{"compound": "α-Al2O3", "space_group": "R-3c", "system": "Nb on Al's site, charge -1, spin 3/2, about C3 symmetry, nucleus: Al with 6 O at 1.84 to 2.01 Å, 3.52 Å from the atom with the most spin, mean of 3 alike", "method": "HSE06", "²⁷Al quadrupolar coupling constant [MHz]": -7.15, "EFG asymmetry parameter η": 0.25, "site spin magnetisation (Voronoi-cell integration) [electrons]": 0.005, "s-orbital spin population in the atom's PAW sphere [electrons]": 0.002, "atomic p spin population ρp (PAW sphere) [electrons]": 0.002, "atomic d spin population ρd (PAW sphere) [electrons]": 0.001}